DFT results

Calculations on CuBiSbCl (R3m, #160) (at 1 GPa) with PBE+D3 yield a calculated electronic band gap of 0.61 eV.
Calculations on NaCrO2 (C2/m, #12) ((001) in-plane biaxial strain of +3%) with mBJ yield a hole effective mass (harmonic mean over directions) of 2.857 m0 and a maximum local spin moment of 2.729 Bohr magnetons.